Crystal  Space group  Case  Functional  Result
rock-salt InP  Fm-3m  +2.4% uniaxial strain along [110]  PBEsol+SOC  mean density of states in a window of roughly ±0.2 eV centred on E_F 0.549 states/eV per atom; average Fermi velocity 7.228 10⁵ m/s
titanium palladium silicide (TiPdSi2)  P4/mmm, No. 123  biaxially strained by -1% in the (001) plane  r2SCAN+rVV10  mean density of states in a window of roughly ±0.2 eV centred on E_F 0.447 states/eV per atom; average Fermi velocity 4.642 10⁵ m/s
Zn-Zr-Pd compound ZnZrPd2  P63/mmc, No. 194  cell parameters taken from MgZrPd2  GGA-PBEsol  mean density of states in a window of roughly ±0.2 eV centred on E_F 0.595 states/eV per atom; isotropic shear modulus μ (Hill approximation) 39.45 GPa; Hill Young's modulus E_H 106.7 GPa; C11 177.2 GPa; C12 91.76 GPa; C13 82.11 GPa
La-Y compound LaY4  R-3m, No. 166  -  r2SCAN+D3(BJ)-ATM  mean density of states in a window of roughly ±0.2 eV centred on E_F 1.489 states/eV per atom